Calculated properties

1. Cd2PCl, freestanding sheet, bilayer, 0° twist, Cd atop Cd: HSE06 hybrid DFT (remark: doubtful) electron affinity χ 4.60 eV
2. trigonal ZrHfCN [P3m1]: PET-OMat-S (machine-learned potential) E_f -1.27 eV atom⁻¹
3. tetragonal LaAl2SbO6 [P4/mmm], (2,2) superlattice: GGA-PBEsol computed band gap 2.17 eV
4. monoclinic ordered SnPbSSe0.5Te0.5 [Pm], (2,2) superlattice: WC (remark: doubtful: the gap is so narrow that the bands may be inverted) hole conductivity effective mass (directional harmonic mean) 0.210 mₑ